La<sub>3</sub>BiTe<sub>3</sub> [P2<sub>1</sub>3, #198] by HSE06 → computed smallest valence-to-conduction band separation at the same k-point 0.99 eV
BaBiO3 [R3] by HSE06 → computed smallest valence-to-conduction band separation at the same k-point 2.85 eV